Computed values

| crystal | case | theory | remark | mean initial-state chemical shift in O 1s binding energy with respect to the same sites in the defect-free host [eV] |
|---|---|---|---|---|
| amorphous InGaZnO4 | 12 O atoms (those within 4 Å of the defect) at interstitial H (charge -1; as H on metal; nearest metals In at 1.8 Å, In at 2.0 Å, Ga at 2.7 Å, Zn at 2.7 Å and Zn at 3.0 Å) | r2SCAN meta-GGA | not checked against measurements; a learned potential made the glass; usually not the lowest form at this charge; includes a lasting rearrangement of the glass; without the cell's charged background, about 0.2 eV higher per unit of positive charge | 0.00 |